Calculated properties

compound; case; theory; remark; result
isolated Mo adatom on Cu(100) whose top layer contains Zr at a fraction of 1/4; -; r2SCAN+rVV10; "this method missed its lab check on metal adatoms; functionals disagree on its spin; the added element's arrangement is assumed; one such structure, met by chance"; ΔE_ads relative to the free atom, after incorporation into or rearrangement of the surface -5.200 eV
gaseous ZnEt(OtBu)⁺; doublet, cation of: (tert-butoxo)(ethyl)zinc; ωB97X-D3(BJ); -; "Zn Hirshfeld charge 0.63 e; q_Hirshfeld(Et) -0.05 e; total Hirshfeld charge of the OC(CH₃)₃ fragment 0.41 e; Hirshfeld spin population on the Zn atom 0.03; Hirshfeld spin population on the ethyl ligand 0.00; Hirshfeld spin population on the tert-butoxide ligand 0.98"
Gd-doped rocksalt Al₀.₇₅Sc₀.₂₅N with 16.7% of the cation sites substituted; zero stress, one Al₂₈Sc₁₂Gd₈N₄₈ special quasirandom structure (SQS); r2SCAN+rVV10; -; "effective coordination number of Al 5.2; mean interatomic distance from Al to its bonded neighbors 2.067 Å; effective coordination number of Sc 5.7; mean interatomic distance from Sc to its bonded neighbors 2.199 Å; effective coordination number of Gd 5.7; mean interatomic distance from Gd to its bonded neighbors 2.334 Å"
gaseous OsOCl2; name: dichlorooxoosmium; ωB97X-D3(BJ); -; "harm. freq. (mode 1/6, ascending) 116 1/cm; harm. freq. (mode 2/6, ascending) 172 1/cm; harm. freq. (mode 3/6, ascending) 181 1/cm; harm. freq. (mode 4/6, ascending) 426 1/cm; harm. freq. (mode 5/6, ascending) 427 1/cm; harm. freq. (mode 6/6, ascending) 1159 1/cm"